| Formula | Symmetry | Case | Method | Remark | Result |
|---|---|---|---|---|---|
| magnesia | - | boron incorporated on the magnesium sublattice complexed with an oxygen monovacancy (BMg–VO), charge +1, Cs symmetry, local vibrational mode: the 2nd highest of 2 | RPBE at r2SCAN's lattice | its lab check passed, but had no case like this | harmonic wavenumber 914 cm-1 |
| hydroxylated monoclinic HfO2(001) (bridging OH density 7.6 nm⁻²) | - | band of the antisymmetric Hf-O stretch of O bonded to three Hf (mixed with the skeletal bend at Hf bonded to six O; skeletal bend at Hf bonded to seven O; the higher in wavenumber of 2 such; one mode per cell) at the reacting site before the step O-H* + O-HfCl3* → (O)2HfCl2* + HCl (earlier: HfCl4 binds at O-H and loses Cl as HCl; one surface proton had also moved), 1.1 nm² surface cell | r2SCAN+rVV10 | such values missed their lab check in r2SCAN+rVV10 | harmonic wavenumber 639 cm-1; harmonic wavenumber with D in place of H 651 cm-1 |
| bare Mo(110) | - | band of the bend of CH bonded to two C and Mo (the 6th highest in wavenumber of 6 such; 2 modes per cell) at the reacting site after the step aniline → NHPh* + H* (aniline dissociates at a bond to H), 1.1 nm² cell | PBEsol | such values missed their lab check in r2SCAN+rVV10; the product may have lower forms | harmonic wavenumber (intensity-weighted mean) 683 cm-1 |
| β-Si3N4(0001) surface terminated with 6.0 NH2 and 6.0 NH per nm² | - | band of the N-H stretch of hydrogen-bonded NH2 bonded to Hf and Si (one mode per cell) at the reacting site after the step N-H* + HfBr4 → N-HfBr3* + HBr, 1.5 nm² surface cell | r2SCAN+rVV10 | such values missed their lab check in r2SCAN+rVV10; the product may have lower forms | harmonic wavenumber 3231 cm-1; harmonic wavenumber with D in place of H 2347 cm-1 |
| bare germanium (001) surface with a 2×1 reconstruction | - | band of the wag of AsH2 bonded to Ge (one mode per cell) at the reacting site after the step AsH3(g) → AsH2* + H* (at the two atoms of one dimer (bare Ge and bare Ge)), 2.6 nm² surface cell | r2SCAN+rVV10 | the product may have lower forms | harmonic wavenumber 586 cm-1; harmonic wavenumber with D in place of H 422 cm-1 |
| α-cristobalite SiO2(101) with 4.9 single silanols per nm² | - | band of the rock of CH3 bonded to N (the 3rd highest in wavenumber of 4 such; 2 modes per cell) at the reacting site after the step Hf-O-H* + SiH(NMe2)3 → Hf-O-SiH(NMe2)2* + HNMe2 (earlier: HfCl4 binds at O-H and loses Cl as HCl, then H2O replaces the grafted group's Cl with OH, releasing HCl (three times)), 1.6 nm² cell | r2SCAN+rVV10 | such values missed their lab check in r2SCAN+rVV10; the product may have lower forms | harmonic wavenumber (intensity-weighted mean) 1170 cm-1; harmonic wavenumber with D in place of H 939 cm-1 |
| hydroxylated α-Al2O3(0001), with 15.3 bridging OH per nm² | - | band of the antisymmetric C-H stretch of CH3 bonded to C (4 modes per cell) at the reacting site after the step Ru(dmbd)(CO)3 → Ru(dmbd)(CO)2* + CO (dmbd = 2,3-dimethylbutadiene), 1.4 nm² cell | r2SCAN+rVV10 | such values missed their lab check in r2SCAN+rVV10; the product may have lower forms | harmonic wavenumber (intensity-weighted mean) 3121 cm-1; anharmonic wavenumber (Morse estimate) 2994 cm-1; harmonic wavenumber with D in place of H 2311 cm-1 |
| A-lanthanum(III) oxide | - | aluminum incorporated on the lanthanum sublattice complexed with a hydrogen interstitial (Al_La–H_i), charge +1, C1 but nearly Cs symmetry, local vibrational mode: the 2nd highest of 7, a bend or wag of H across its bond to O | HSE06 at r2SCAN's lattice | - | harmonic wavenumber 816 cm-1 |
| amorphous InGaZnO4 with a surface OH density of 6.9 nm⁻² | - | band of the antisymmetric Zn-O stretch of O bonded to Hf and two Zn (one mode per cell) at the reacting site before the step O-HfCl3* + H2O → O-HfCl2(OH)* + HCl (earlier: HfCl4 binds at O-H and loses Cl as HCl), 1.2 nm² surface cell | rev-vdW-DF2 | such values missed their lab check in r2SCAN+rVV10; one small patch, and a learned potential made the glass; other bonds also changed, which the equation doesn't show | harmonic wavenumber 455 cm-1 |
| otherwise clean Si(111)-2×2 with adatoms | - | band of the Si-H stretch of SiH bonded to four Si (one mode per cell) at the reacting site before the step H* + H* → H2(g) (at an adatom and the nearest rest atom (Si-H and Ge-H)), 1.5 nm² cell | PBEsol | - | harmonic wavenumber 2051 cm-1 |
| wurtzite beryllia | - | fluorine incorporated on the oxygen sublattice complexed with a hydrogen interstitial (F_O–H_i), charge 0, Cs symmetry, local vibrational mode: the 3rd highest of 3, a bend or wag of H across its bonds to Be and Be | PBEsol at r2SCAN's lattice | - | harmonic wavenumber 1220 cm-1 |
| wurtzite AlN | P63mc | Hf on Al's site next to interstitial H, charge 0, Cs symmetry, local vibrational mode: the highest of 3, mainly a stretch of Hf-H | HSE06 at r2SCAN's lattice | - | harmonic wavenumber 1878 cm-1 |